## intermetallic Ba8AuIn2 (C2/m)
r²SCAN results
single-crystal elastic constant C44: 11.7 GPa
single-crystal elastic constant C55: 7.2 GPa
single-crystal elastic constant C66: 13.1 GPa
single-crystal elastic constant C15: -2.5 GPa
single-crystal elastic constant C25: 1.4 GPa
single-crystal elastic constant C35: -2.7 GPa

## lithium silver protactinium chloride (Li2AgPaCl8) (P-1)
r2SCAN+rVV10 results
avg. Bader vol. (Li): 3.7 Å³
avg. Bader vol. (Ag): 21.2 Å³
avg. Bader vol. (Pa): 17.6 Å³
avg. Bader vol. (Cl): 32.9 Å³

## scandium magnesium iridium boride (Sc2Mg2Ir4B) (I4/mmm)
r²SCAN results
bare intraband plasma frequency ħω_p: 3.63 eV
minimum unscreened ħω_p over polarizations: 2.28 eV
lowest-energy plasmon: 15.07 eV
fraction of incident sunlight absorbed by an opaque specimen: 44 %
visible transmittance T_vis at a film thickness of 10 nm: 26 %
spectral width of the hyperbolic regime: 0.05 eV

## TiFePd2 (P4/mmm)
r²SCAN results
remark: metallic, and in good metals electrons carry most of the heat
B/G: 2.02
P-wave velocity VP: 5.57 km/s
S-wave velocity VS: 3.04 km/s
Debye velocity: 3.40 km/s
Debye temperature θD: 417 K
lower limit of lattice thermal conductivity: 1.1 W/mK

## Tl5Nb2S4Cl9 (Immm)
r2SCAN+rVV10 results
occupation n_3p per Cl atom: 5.4
Cl 3p-band center vs. VBM (occupied states): -3.06 eV

## vacancy-ordered double perovskite Cs2WCl6
r2SCAN+U+rVV10 results
first-order pressure coefficient of the electronic gap: -54.6 meV/GPa
theoretical hydrostatic deformation potential of the gap (dE_g/dlnV): 0.88 eV
theoretical direct-gap volume deformation potential aV: 0.55 eV
slope of ln(magnetic moment) vs. ln(volume): 0.03
hydrostatic bulk modulus: 16.1 GPa

## lanthanum chromium sulfide (LaCr6S8) (R-3)
HSE06 results
theoretical band gap: 0.21 eV

## lanthanum yttrium indium nitride (La2YInN) (P4/mmm)
r2SCAN+rVV10 results
interband imaginary permittivity ε″ at 3 eV: 10
interband imaginary permittivity ε″ at 5 eV: 7.6

## barium ruthenium tin phosphide (BaRuSnP) (P4/nmm)
r2SCAN+rVV10 results
minimum Ru–P interatomic distance: 2.34 Å
shortest Sn–Sn distance: 2.91 Å
minimum Ba–P interatomic distance: 3.38 Å

## palladium platinum silicide (PdPtSi2) (P21/m)
r²SCAN results
product of resistivity and electron mean free path along the least favourable axis: 20.3 ×10⁻¹⁶ Ω m²

## intermetallic La2Mg5Ag5 (Pmmm)
r²SCAN results
mean atomic volume: 22.6 Å3/atom

## intermetallic Sr3AgSn3 (C2/m)
r²SCAN results
density of states at the Fermi energy: 0.26 per eV per atom